First-principles data

formula, space group, case, method, remark, result
bond-breaking step CH₃CH(CH₃)OH* → CH₃CH(CH₂)OH* + hydrogen adatom on rhodium (111) with a preadsorbed CO density of 9.9 nm⁻², -, periodic surface cell of 1.01 square nanometres, rev-vdW-DF2, -, C-H distance in the transition state (breaking bond) 1.58 Å; magnitude of the transition state's imaginary frequency (rigid slab) 783 cm-1; net Bader charge on the adsorbate in the transition state 0.20 e; zero-point correction to the forward barrier -0.16 eV
pristine Mo(110), -, "C atom (in CH3O; bonded to 3 H and O) of reacted Si(nPr)(OMe)3 (split into C5H13O2Si (on Mo) and CH3O (on Mo)), adsorbed at a surface density of 0.65 × 10¹⁴ per cm²", RPBE ΔSCF on r2SCAN+rVV10 geometries, "its lab check passed, but had no case like this; other products may be lower", "core-level C 1s binding energy (from the Fermi level, calibrated to one measured line) 286.10 eV"
ferroelectric Pca21-phase Hf₀.₅Zr₀.₅O₂ with uncompensated V_O (3.12% of O sites), -, "(001)-oriented film at +2% biaxial strain, single Hf₁₆Zr₁₆O₆₂ special quasirandom structure", DFT-r2SCAN, not checked against measurements, mean static permittivity (at fixed strain) 26.0; static permittivity normal to the film (at fixed strain) 26.5; mean optical permittivity 5.27; static permittivity along the long axis a (at fixed strain) 22.2; static permittivity along b (at fixed strain) 29.4; static permittivity along the polar axis c (at fixed strain) 26.5
step H₂* + F* → HF* + H* on Ir(111) with a preadsorbed F coverage of 7.8 nm⁻², -, periodic surface cell of 1.03 square nanometres, r2SCAN+rVV10//rev-vdW-DF2, the same calculation in rev-vdW-DF2 missed its lab check on clean surfaces' barriers; an adsorbed state may be short-lived, activation barrier from the separately adsorbed reactants 0.16 eV
free pair of neutral rhenium and platinum atoms, -, "lowest-energy electronic solution found, vs. two non-interacting atoms", scalar-relativistic CCSD(T), "not checked against measurements; lacks spin-orbit coupling, which matters here", interaction energy (1.8 Å apart) 3.388 eV; interaction energy (2 Å apart) -1.356 eV
lutetium copper silicide LuCu₂Si₂, I4/mmm, relaxed using the r2SCAN functional, DFT-HSE06, -, mean Fermi velocity 10.2 ×10⁵ m/s
reaction HfCl(OH)₃(g) + e⁻ → HfCl(OH)₂(g) + OH⁺(g) + 2e⁻, -, -, PBE0-D3(BJ)//ωB97X-D3(BJ), not checked against measurements, thermochemical threshold energy at 0 K 18.48 eV
gas-phase reaction RuF6 + NH3 → RuF5(NH2) + HF, -, -, transition-state theory on ωB97M-V//PBE0-D3(BJ), not checked against measurements; the functionals disagree widely; spin-contaminated; the reactants first form a complex; the barrier from the reactants' complex may be much higher; at the collision or kT/h limit, log10 of the rate per molecule in s⁻¹ under 100 Pa of the co-reactant (200 °C) 7.0; log10 of the rate per molecule in s⁻¹ under 100 Pa of the co-reactant (300 °C) 6.9
clean monoclinic ZrO₂(-111) slab, -, "Mo atom (bonded to 6 C) of intact adsorbed Mo(CO)6, adsorbed at a surface density of 0.75 × 10¹⁴ per cm²", r2SCAN ΔSCF on r2SCAN+rVV10 geometries, "its lab check passed, but had no case like this; its calibration, in a metal, may not carry over; less sure for a transition metal in a compound", "core-level Mo 3d5/2 binding energy (from the vacuum level of the adsorbate-free surface, calibrated to one measured line) 233.12 eV"
alpha-quartz silicon dioxide, P3₂21, "Naᵢ defect, spin magnetic moments of 0 and 1 μB in charge states +1 and 0, respectively", DD-r2SCAN, one charge is never the lowest (negative U); such values missed their lab check, "relaxation energy (charge +1, from the geometry of charge 0) 3.62 eV"
gas-phase reaction In(Me-amd) + H2O → In(OH) + HMe-amd, -, "Me-amd: N,N'-dimethylacetamidinato", r2SCAN-D4//PBE0-D3(BJ), not checked against measurements, reaction enthalpy at 298 K 17.0 kJ/mol
gas-phase reaction Sr(acac)2 + H2O → Sr(OH)(acac) + Hacac, -, acac: acetylacetonato, PBE0-D3(BJ), not checked against measurements, reaction enthalpy at 298 K 121.3 kJ/mol; reaction entropy at 298 K and 1 bar 52 J/(mol K)
amorphous Si3N4 with 4.3 NH2 and 4.3 NH per nm², -, "MoO2Cl2 adsorbed on a full inhibitor layer of butyltrihydroxysilane (bound by Si(nBu)(OH)3 + NH2* → SiC4H11O3* + NH3; 3.4 per nm²), less one molecule per cell,, 1.16 nm² cell", rev-vdW-DF2//r2SCAN+rVV10, not checked against measurements; one patch of a glass that a learned potential made; the reference layer relaxed to a lower form; the slab has a lower form, molecular adsorption energy (negative if bound) -1.09 eV
the gas-phase dissociative ionization e⁻ + GeCl3(NiPr2) → GeCl2(NiPr2) + Cl⁺ + 2 e⁻, -, -, ωB97M-V//ωB97X-D3(BJ), not checked against measurements, thermochemical threshold energy at 0 K 16.79 eV
aqueous cleavage of the Si-Si bond of SiH2(OH)-SiH2CH3 (a cluster model of carbon-doped silicon) by water, -, "microsolvated by 3 additional waters, in pure water, direct adduct-free channel", ωB97M-V/SMD//B3LYP-D4, this method missed its lab check, "Gibbs energy of the reactant complex relative to the separated reactants (25 °C) 15.7 kJ/mol; Gibbs energy of the transition state relative to the separated reactants (Si-O forms, Si-Si breaks and 4 H transfers, 25 °C) 130.1 kJ/mol; Gibbs energy of the product complex relative to the separated reactants (25 °C) -92.3 kJ/mol"
Si₂N₂O (disilicon dinitride oxide), Cmc2₁, "Naᵢ defect, at the lowest point of the migration energy curve", DFT-PBEsol, not checked against measurements, "relaxation volume (charge +1, Fermi level at the valence band top) -0.6 Å³; relaxation volume (charge +1, Fermi level at the conduction band bottom) 9.8 Å³"